Calculated properties

Formula; Symmetry; Case; Method; Remark; Result
tetragonal chromium tungsten antimonide Cr3WSb8; P422; -3.6% biaxial strain in the (110) plane; PET-OMat-S (machine-learned potential); without LO-TO splitting; top zone-centre optical mode 281 1/cm
monoclinic GaInS2Se; Cm; -; DFT (r2SCAN); -; heat of formation -0.74 eV/atom
tetragonal W-Mo-Al compound WMo2Al; P42/mmc; -; DFT (PBEsol); -; "min. optical phonon freq. at Γ (imag. as negative) 134.1 1/cm; phonon contribution to the basal-plane electrical resistivity at 300 K 18.82 micro-ohm cm; c-axis electron-phonon resistivity at 300 K 22.99 micro-ohm cm; electron-phonon coupling constant λ 0.324; electron MFP at 300 K 7.316 nm"
cubic cadmium zinc selenide Cd3ZnSe4; P-43m; -; DFT (PBEsol); -; heat of formation -0.58 eV/atom
InBi; P63mc; -; HSE12s; doubtful: it includes the strain energy of another functional's geometry; energy per atom referenced to the P4/nmm structure -42.69 meV atom⁻¹
PtSe2; R-3m; at 2 GPa; DFT (r2SCAN); doubtful: the gap is so narrow that the bands may be crossed or inverted; theoretical min. direct gap 0.789 eV
hexagonal La-Zn compound LaZn3; P63/mmc; on the lattice of LaAl3; HISS; -; theoretical energy gap 0.00 eV
tetragonal PdNiRh4La2B2; I4/mmm; +1.5% uniaxial strain along [001]; DFT (r2SCAN); -; atomic volume 15.4 Å³ per atom
rhombohedral Sn3S3Se2Te; R3; -; HSE06+D3(BJ); -; min. optical phonon freq. at Γ (imag. as negative) 64.42 1/cm
Mg3CdO4; Pmm2; -; sX-LDA; -; theoretical min. direct gap 3.465 eV
Ga2AlPAs2; P3m1; -; DFT (PBEsol); -; heat of formation -0.39 eV/atom
Sc3GeTe2; Immm; on the lattice of Sc3SiTe2; N12; -; theoretical energy gap 0.00 eV